First-principles data

When ZrSn$_{2}$Se$_{5}$Te in Cm is calculated with r2SCAN+D3(BJ), the mean atomic volume is 27.4 A^3/atom.
We ran LDA on V$_{2}$ScB$_{6}$ in P6/mmm and found that its D(E) averaged from about 0.2 eV below to about 0.2 eV above E$_{F}$ is 0.310 states/eV per atom.
When Heusler Ni$_{2}$MnSb is calculated with PBEsol, the heat of formation is -0.10 eV/atom.
We ran rSCAN on Ga$_{3}$ZnY$_{4}$ in P4/mmm and found that its D(E) averaged from about 0.2 eV below to about 0.2 eV above E$_{F}$ is 0.469 states/eV per atom.
We ran PBEsol on B4PAsSb2 in Pmm2 (remark: without LO-TO splitting) and found that its top zone-centre optical mode is 699 cm^-1.
We ran optB86b-vdW on Pb$_{2}$MgGe$_{2}$S$_{5}$ in R3m (remark: doubtful: the gap is so narrow that the bands may be inverted) and found that its effective mass of electrons is 0.27 m0.
We ran r2SCAN on hexagonal WC (under uniaxial strain of +2.4% in the [0001] direction, other dimensions fixed) (remark: without LO-TO splitting) and found that its top zone-centre optical mode is 590 cm^-1.
We ran SOGGA11 on MAX-phase V$_{2}$CGa and found that its mean atomic volume is 12.5 A^3/atom.
When Sn$_{2}$BaTe$_{3}$ in P$\bar{3}$m1 is calculated with PET-OMAD-S (machine-learned potential), the lowest q = 0 optical phonon frequency ν$_{opt}$ (minus sign if imaginary) is 39.57 cm^-1.
We ran EAM (force field) on TiTa4Mo in C2/m and found that its bulk modulus B is 180 GPa.
When In4PSb3 in R3m is calculated with HSE06, the c$_{33}$ is 94.01 GPa, the c$_{44}$ is 22.30 GPa, the Poisson's ratio (Hill) is 0.280, the theoretical Vickers hardness (H$_{v}$, empirical model) is 3.751 GPa, the longitudinal acoustic velocity (polycrystalline average) is 3.865 km/s and the speed of sound (shear waves, polycrystal) is 2.137 km/s.
We ran TPSS on CuAuHf in P4/nmm (lattice fixed to that of HfPdCu) and found that its D(E) averaged from about 0.2 eV below to about 0.2 eV above E$_{F}$ is 0.448 states/eV per atom.
When AlHg$_{2}$CuTeS$_{3}$ in P1 is calculated with HSE06, the theoretical energy gap is 1.20 eV.
We ran OFR2 on AlRu$_{3}$Sc$_{2}$ in Cmmm and found that its heat of formation is -0.54 eV/atom.
We ran r2SCAN on Co$_{2}$BaF$_{6}$ in P$\bar{3}$1m (+0.8% [11$\bar{2}$0] uniaxial strain) and found that its magnetization M is 0.67 μB per atom.
We ran r2SCAN on ZnCd$_{2}$Te$_{3}$ in P3m1 (ε$_{biax}$ = +1% in the (0001) plane, all other strains zero) and found that its theoretical minimum direct band gap is 1.125 eV.